{"formula": "the reaction Al(CH3)2Cl* + RuF5* → Al(CH3)2ClF* + RuF4* on Al/Ru-terminated RuAl(110)", "xc": "harmonic transition-state theory on r2SCAN+rVV10//rev-vdW-DF2", "remark": "the same calculation in rev-vdW-DF2 missed its lab check on barriers; the path may rise further; only an estimate, as no saddle converged; the slab's lower magnetic state isn't used; further bonds break past the saddle", "log10 of the site-normalized forward rate constant in s⁻¹ at unit coverages, 200 °C": 9.8, "log10 of the site-normalized forward rate constant in s⁻¹ at unit coverages, 300 °C": 10.2, "log10 of the site-normalized forward rate constant in s⁻¹ at unit coverages, 400 °C": 10.4}
{"formula": "the reaction MeCpH* → (MeCp)* + H* on Ir(100)", "case": "MeCpH: 1-methylcyclopentadiene", "xc": "harmonic transition-state theory on optB88-vdW//rev-vdW-DF2", "remark": "the same calculation in rev-vdW-DF2 missed its lab check on barriers", "log₁₀ of the forward rate constant k_f (s⁻¹) at 200 °C": 10.4, "log₁₀ of the forward rate constant k_f (s⁻¹) at 300 °C": 11.0, "log₁₀ of the forward rate constant k_f (s⁻¹) at 400 °C": 11.4, "log10(k_rev/s⁻¹) at 300 °C, per site at unit coverages": 3.5, "log10 of the reactive sticking probability at 300 °C": 0.0}